Calculations on an O atom (bonded to Ru, and to Zn of the surface) of intact adsorbed RuO4 on fluorinated wurtzite ZnO(10-10), with 11.9 F per nm² (coverage 0.75 per nm²) with r2SCAN ΔSCF on r2SCAN+rVV10 geometries (remark: not checked against measurements; the surface is metastable, as it has a lower form) yield an initial-state contribution to the O 1s core-level shift relative to O bonded to Ru in gas-phase RuO4 of 1.05 eV.
Calculations on a surface In atom (bonded to 3 P, and to O of the adsorbate; 0.4 Å below the adsorbate-free surface's top heavy atom) beside reacted H2O2 (split into O (on P) and H2O (on In)) on bare InP(110) (coverage 0.68 per nm²) with PBEsol ΔSCF on r2SCAN+rVV10 geometries (remark: its lab check passed, but had no case like this; other products may be lower) yield an In 3d5/2 BE shift from the substrate signal of -0.01 eV.